compound & space group & method & result \\
\hline
hydrogen chloride & I4mm & r2SCAN+D3(BJ) & calculated bandgap 5.95 eV \\
Ga2Al2N3P & Pmm2 & PET-OMAD-S (machine-learned potential) & bulk modulus B0 150 GPa \\